Compound	Symmetry	Theory	Remark	Result
mitrofanovite Pt3Te4	R-3m	Ziman's formula (on r2SCAN's electron-phonon coupling, with PBEsol's spin-orbit correction)	-	r2SCAN phonon-limited temperature coefficient of resistivity α at 300 K with any correction for spin-orbit coupling 0.348 % per K
Ti11O14	C2/m	r2SCAN	the magnetic order is undecided	largest atomic magnetic moment 0.54 Bohr magnetons; spontaneous magnetization 0.00 T; magnitude of the spin polarisation of the Fermi-level density of states 0.00 %
LaGeBO5	P3_1	HSE06	-	theoretical direct band gap 6.10 eV
Sn2Cd2AsP3	C2	r2SCAN	-	theoretical E_P at the smallest direct gap 3.95 eV